DFT results

With PBEsol ΔSCF on r2SCAN+rVV10 geometries, we obtain for a surface Pt atom (bonded to 9 Pt, and to Hf of the adsorbate; level with the adsorbate-free surface's top heavy atom; one of 3 alike) beside the adsorbed product of the step HfCl4 → HfCl3* + Cl* on clean Pt(111) (coverage 0.94 × 10¹⁴ cm⁻²) (remark: its lab check passed, but had no case like this; the program warned about the relaxation's electronic state; the product may have lower forms) a Pt 4f7/2 core-level binding energy relative to E_F (calibrated against one experimental peak) of 71.00 eV and a ΔE_B(Pt 4f7/2) relative to the substrate line of -0.06 eV.
With RPBE ΔSCF on r2SCAN+rVV10 geometries, we obtain for a Pt atom (bonded to 8 C) of intact adsorbed Pt(MeCp)Me3 on p(2×2)-O/Ir(111) (0.25 ML, fcc hollow) (coverage 0.98 × 10¹⁴ cm⁻²) (remark: its lab check passed, but had no case like this; its calibration, in a metal, may not carry over; less sure for a transition metal in a compound) a Pt 4f7/2 core-level binding energy relative to E_F (calibrated against one experimental peak) of 73.21 eV.